cuprous oxide (Cu₂O) (space group No. 224), Au interstitial / HSE (remark: this charge state isn't settled) / distance between Au and its nearest neighbor Cu in the +1 charge state: 2.43 Å